Calculated properties

formula & symmetry & functional & mean Bader basin volume (Ba) [Å³] & mean Bader basin volume (As) [Å³] & mean Bader basin volume (O) [Å³] \\
\hline
BaAs$_{2}$O$_{6}$ & C2/c, No. 15 & r²SCAN & 24.9 & 6.8 & 14.9 \\